Simulation summary

ordered Nb₂W₀.₅Mo₂.₅ (P4/mmm, tetragonal) was studied in DFT-r2SCAN, where its electronic DOS in a window of about ±0.2 eV centered on the Fermi energy equals 0.566 states/eV per atom.
the La₂Sb(110) surface (Pnma, orthorhombic) (t_film = 8.1 Å) was studied in DFT-HSE06, where its electronic DOS in a window of about ±0.2 eV centered on the Fermi energy equals 0.647 states/eV per atom.
PdAu2Zn6 (C2/m) was studied in r2SCAN+SOC, where its electronic DOS in a window of about ±0.2 eV centered on the Fermi energy equals 0.194 states/eV per atom.
Ru₄RhNi (P3m1, trigonal) was studied in DFT-PBEsol, where its electronic DOS in a window of about ±0.2 eV centered on the Fermi energy equals 1.023 states/eV per atom, its GH equals 160.7 GPa, its Hill-averaged Young's modulus equals 411.8 GPa, its single-crystal elastic constant C11 equals 560.5 GPa, its single-crystal elastic constant C12 equals 197.3 GPa and its single-crystal elastic constant C13 equals 185.5 GPa.